HSE06 hybrid DFT gives Zn₂Hg₂CdS₅(112̄0) [#160] (4.0 Å film) an average nearest-neighbor distance of 2.353 Å, a distance between the top and bottom atomic planes of the slab of 2.599 Å and a shortest interatomic distance of 2.254 Å.
MACE-MPA-0 (machine-learned potential) predicts that CuNi₂Te₂S₄ [#8] (remark: doubtful: it includes the strain energy of another functional's geometry) has a mixing energy relative to Ni₂CuTe₆ and Ni₂CuS₆ in the C2/m structure of 37.04 meV per atom.
r2SCAN meta-GGA gives ordered Ba₀.₅Sr₀.₂₅Ca₀.₂₅(110) [#99] (16.9 Å film) a N(E) within ~0.2 eV of EF of 1.436 states/eV per atom.
PET-MAD-S 1.6 (machine-learned potential) predicts that Rh6CuAl5 [Cmmm] has a K0 of 185 GPa.
DFT (PBEsol) gives Hf₃C₂(112̄0) [#166] (6.5 Å film) a surface energy σ of 3.07 J/m².
AM05 predicts that AgScSrTe₃ [#63] has an average volume per atom of 28.2 Å3/atom.
r2SCAN meta-GGA predicts that a neutral H interstitial in FeCo6Ge [P-6m2] (24-atom cell) has a max. displacement of host atoms of 0.052 Å.
PET-OMat-S (machine-learned potential) gives a neutral vacant Y site (12-fold site) in BiZn₂Y₅ [#140] (32-atom cell, from the pure elements) a formation enthalpy of 1.86 eV.
r2SCAN meta-GGA gives a sheet of SrS₂O₆ an IP of 8.35 eV.
HSE06 hybrid DFT predicts that MnCo5Ga4 [P4/mmm] has a N(E) within ~0.2 eV of EF of 0.361 states/eV per atom, a spin polarisation of the electronic states near the Fermi level of -18.89 % and a maximum atom-resolved spin moment of 3.533 μB.
vdW-DF2 predicts that a neutral vacant In site in Sn₂InSe₄ [#122] (28-atom cell, from the pure elements) (remark: doubtful: it includes the strain energy of another functional's geometry) has a formation enthalpy of 1.15 eV.
r2SCAN+SOC predicts that GaAu₄Hf(100) [#65] (9.8 Å film) has a N(E) within ~0.2 eV of EF of 0.407 states/eV per atom.
HSE06 hybrid DFT gives a neutral vacant Zr site (site 2 of 3) in CrZr₆N₇ [#166] (42-atom cell) (remark: doubtful) a total spin moment per cell of 7.112 μB.
SCAN gives ZrGe₃O₈ [#3] (remark: doubtful: it includes the strain energy of another functional's geometry) a mixing energy relative to GeO₂ and ZrO₂ in the Pbcn structure of 44.54 meV per atom.
HSE06 hybrid DFT gives a neutral Zn antisite on the Ag site in ZnAgZr₄ [#123] (24-atom cell) a N(E) within ~0.4 eV of EF of 0.595 states/eV per atom.
r2SCAN+rVV10 predicts that AlCd₂AgO₄ [#121] has an average volume per atom of 14.1 Å3/atom.
r2SCAN0+SOC gives Cd2BiAsO6 [Cmc21] a computed largest Eg near the Fermi energy of 4.728 eV and a computed HOMO-LUMO energy gap ΔEHL of 4.728 eV.
HSE06 hybrid DFT gives the (110) surface of Cs2TaBr2I4 [C2/m] (19.3 Å film) a work function φ of 3.86 eV.
HSE06+D3 gives BaPb3O4 [Pm] a computed band gap of 2.91 eV.
BLYP gives the (100) surface of LaY4As5 [C2/m] (11.9 Å film) an electron affinity χ of 3.31 eV.
DFT-LDA gives a neutral vacant Al site (12-fold site) in Al₃Co [#63] (24-atom cell) a N(E) within ~0.4 eV of EF of 0.439 states/eV per atom, a total spin moment per cell of 0.000 μB and a maximum atom-resolved spin moment of 0.000 μB.
SevenNet-l3i5 (machine-learned potential) gives AlV₄C₂P [#187] a formation energy per atom of -0.63 eV/atom.
r2SCAN meta-GGA gives a neutral vacant Ru site in Ru₂BiLaO₆ [#44] (30-atom cell) an average outward breathing displacement of the defect's nearest neighbours of 0.050 Å and a max. displacement of host atoms of 0.829 Å.
DFT (PBEsol) gives Mg5Zn3 [C2/m] (remark: doubtful) a N(E) within ~0.4 eV of EF of 0.321 states/eV per atom.
DFT-LDA gives Ge₂Te₃ [#162] a N(E) within ~0.4 eV of EF of 0.399 states/eV per atom.
r2SCAN+SOC predicts that Y on the Ti site in cubic Laves phase Co₂Ti (1 in 8) has an energy of substitution of 0.92 eV.
EAM (force field) gives Cu₄Pt₅Pd [#10] an average volume per atom of 13.6 Å3/atom.
HSE06 hybrid DFT gives a neutral vacant Pt site (site 3 of 5) in Pt₁₂Mg₃Ge [#123] (32-atom cell) a N(E) within ~0.4 eV of EF of 0.523 states/eV per atom.
DFT (PBEsol) predicts that GaInAg₂Mg₄S₈ [#38] has a reciprocal of the direction-averaged inverse hole effective mass of 0.713 mₑ, a Hill-averaged shear modulus GH of 18.04 GPa, a polycrystalline Young's modulus (Hill) of 49.32 GPa, a highest zone-center phonon frequency of the computed cell of 359.5 1/cm, a median photon energy hν for optical transitions of 6.064 eV and a mixing energy relative to Mg₂AgInS₄ and Mg₂AgGaS₄ in the I4̄2m structure of 3.205 meV per atom.
DFT (PBEsol) gives Ti6Zn7 [R-3m] an average volume per atom of 14.8 Å3/atom.
r2SCAN meta-GGA predicts that AlNiPdHf(112̄0) [#186] (10.4 Å film) has a work function φ of 4.44 eV.
HSE06 hybrid DFT gives In substituting for Ge in GeTe2 [I-42d] (10% In) a computed largest Eg near the Fermi energy of 0.297 eV and a computed HOMO-LUMO energy gap ΔEHL of 0.000 eV. Measurements on GeTe2 (cubic) find an optical gap of 0.7 eV (film, annealed at 200 °C, crystallised, some Te-Te bonds, Tauc plot).